DFT results

1. 4H-SiC (P6_3mc, #186), germanium atom occupying a silicon lattice site adjacent to a vanadium atom occupying a silicon lattice site, 4H polytype, charge 0, spin 1/2, on the hexagonal site of Si and the quasi-cubic site of Si, about Cs symmetry, nucleus: V with 4 C at 1.95 to 1.98 Å, part of the defect and with the most spin: r2SCAN on HSE06 geometries (remark: not checked against measurements) quadrupole coupling eQVzz/h of ⁵¹V -5.80 MHz
2. Si, substitutional gold adjacent to vanadium at an interstitial site, charge -1, spin 3/2, about C3v symmetry, nucleus: V with 9 Si at 2.49 to 2.72 Å and 1 Au at 2.61 Å, part of the defect and with the most spin: r2SCAN on HSE06 geometries (remark: not checked against measurements; sensitive to the k-mesh) quadrupole coupling eQVzz/h of ⁵¹V 1.23 MHz